Calculated properties

Compound, Symmetry, System, Method, "Defect's donor level by DD-RSH-CAM, below the conduction-band bottom [eV]", "Defect's acceptor level by DD-RSH-CAM, above the valence-band top [eV]", "Distance of the anion vacancy's deepest level from a band edge, by DD-RSH-CAM [eV]"
HgPtS₂, #14, S vacancy, the study of a defect in DD-RSH-CAM (with r2SCAN+rVV10's lattice and size correction), 1.82, 1.70, 0.43